Calculated properties

* Zr$_2$PdAs$_3$ (zirconium palladium arsenide) (space group P$\bar{4}$m2): HSE density of states within about 0.2 eV of the Fermi energy 0.315 states/eV per atom
* Ta5Pt (space group C2/m), +1.5% biaxial strain in the (100) plane, other dimensions held: GGA-PBEsol density of states within about 0.2 eV of the Fermi energy 0.684 states/eV per atom, energy relative to the unstrained structure 11.88 meV per atom, mean in-plane normal stress in the tension-positive convention 7.073 GPa
* W-Mo-Ru-Cu compound WMoRu$_5$Cu (space group Amm2): HSE density of states within about 0.2 eV of the Fermi energy 0.541 states/eV per atom
* hexagonal close-packed V: r²SCAN density of states within about 0.2 eV of the Fermi energy 1.716 states/eV per atom, average band velocity magnitude at E$_F$ 3.249 10⁵ m/s, energy relative to bcc 266.9 meV per atom
* TiMo2Ru (space group Immm), on the lattice of TiV2Ru: HSE density of states within about 0.2 eV of the Fermi energy 0.460 states/eV per atom, average band velocity magnitude at E$_F$ 7.522 10⁵ m/s
* NbGa (space group Cmcm), -0.5% biaxial strain in the (010) plane: HSEsol (remark: doubtful: the average over energy may be far from the value at the Fermi level itself, and can even change the other way) density of states within about 0.2 eV of the Fermi energy 0.186 states/eV per atom
* LaCaSi$_4$ (lanthanum calcium silicide) (space group I$\bar{4}$m2): r²SCAN density of states within about 0.2 eV of the Fermi energy 0.298 states/eV per atom, isotropically averaged Drude plasma energy 4.187 eV, intraband plasma energy for polarisation parallel to the basal plane 4.801 eV, c-axis Drude plasma frequency 2.545 eV, (ρλ)_avg over directions 21.08 10⁻¹⁶ Ω m², (ρλ)_ab 17.37 10⁻¹⁶ Ω m²
* Ti-Pd-Sn compound TiPd$_2$Sn (space group P4/mmm): r²SCAN density of states within about 0.2 eV of the Fermi energy 0.322 states/eV per atom, average band velocity magnitude at E$_F$ 5.599 10⁵ m/s, isotropically averaged Drude plasma energy 4.270 eV, intraband plasma energy for polarisation parallel to the basal plane 4.853 eV, c-axis Drude plasma frequency 2.757 eV, (ρλ)_avg over directions 17.38 10⁻¹⁶ Ω m²
* LaPt$_3$B (lanthanum platinum boride) (space group Pm$\bar{3}$m): GGA-PBEsol density of states within about 0.2 eV of the Fermi energy 0.754 states/eV per atom
* LaYSeP (space group R3m): GGA-PBEsol density of states within about 0.2 eV of the Fermi energy 0.359 states/eV per atom, average band velocity magnitude at E$_F$ 6.465 10⁵ m/s, Voigt–Reuss–Hill shear modulus 47.61 GPa, Young's modulus E in the Hill approximation 119.8 GPa, C11 142.8 GPa, C12 41.83 GPa
* Li-Au-Cu compound Li$_5$AuCu$_4$ (space group Cmmm): PBEsol+SOC density of states within about 0.2 eV of the Fermi energy 0.287 states/eV per atom
* NbMoSSe$_3$ (space group P3m1): HSE06+D3(BJ) density of states within about 0.2 eV of the Fermi energy 0.349 states/eV per atom, Voigt–Reuss–Hill shear modulus 42.68 GPa, Young's modulus E in the Hill approximation 105.3 GPa, C11 200.1 GPa, C12 57.99 GPa, C13 13.50 GPa
* LuCoSi (space group P4/nmm): PBEsol+SOC density of states within about 0.2 eV of the Fermi energy 0.774 states/eV per atom
* Ti-Rh-Cu-Ga compound TiRhCuGa (space group F$\bar{4}$3m), (111) plane strained biaxially by +1.2%: r2SCAN+rVV10 density of states within about 0.2 eV of the Fermi energy 0.753 states/eV per atom, average band velocity magnitude at E$_F$ 3.035 10⁵ m/s, energy relative to the unstrained structure 3.790 meV per atom, mean in-plane normal stress in the tension-positive convention 3.678 GPa
* cuprostibite (Cu$_2$Sb): vdW-DF-cx density of states within about 0.2 eV of the Fermi energy 0.289 states/eV per atom
* TaVGa2 (space group Amm2), +0.8% biaxial strain in the (001) plane: r2SCAN+SOC density of states within about 0.2 eV of the Fermi energy 0.315 states/eV per atom, average band velocity magnitude at E$_F$ 3.336 10⁵ m/s, energy relative to the unstrained structure 1.592 meV per atom, mean in-plane normal stress in the tension-positive convention 2.099 GPa
* Ta-In compound Ta$_8$In (space group I4/mmm), cell parameters taken from Ta$_8$Al: r²SCAN density of states within about 0.2 eV of the Fermi energy 0.898 states/eV per atom
* Pd$_5$SnP (palladium tin phosphide) (space group P4/mmm): r2SCAN+rVV10+SOC density of states within about 0.2 eV of the Fermi energy 0.444 states/eV per atom
* Ru-Al compound RuAl (space group I4$_1$/amd): r2SCAN+SOC density of states within about 0.2 eV of the Fermi energy 0.846 states/eV per atom, average band velocity magnitude at E$_F$ 3.380 10⁵ m/s
* CuGePTe (space group R3m): r²SCAN density of states within about 0.2 eV of the Fermi energy 0.291 states/eV per atom, average band velocity magnitude at E$_F$ 4.301 10⁵ m/s
* Zr-Pt-Al compound ZrPt$_6$Al (space group P4/mmm): WC density of states within about 0.2 eV of the Fermi energy 0.511 states/eV per atom
* Ag$_3$BiSe$_4$ (silver bismuth selenide) (space group I$\bar{4}$2m): r2SCAN+SOC density of states within about 0.2 eV of the Fermi energy 0.483 states/eV per atom
* B2 VRu (space group Pm$\bar{3}$m): TM density of states within about 0.2 eV of the Fermi energy 1.617 states/eV per atom, average band velocity magnitude at E$_F$ 3.040 10⁵ m/s
* Sc-Co-Al compound ScCo$_3$Al$_2$ (space group P4/mmm): r²SCAN density of states within about 0.2 eV of the Fermi energy 0.398 states/eV per atom